First-principles data

Compound & Space group & Case & Functional & Hydrogen adsorption energy in the random phase approximation [eV] & OH adsorption energy (RPA) [eV] & E$_{ads}$(H) − E$_{ads}$(OH) (RPA) [eV] \\
\hline
Zr$_2$Ge$_3$ & Pmmn, no. 59 & (0 0 1) facet, sites: 1 & RPA, on RPBE's structures & -0.10 & 0.05 & -0.15 \\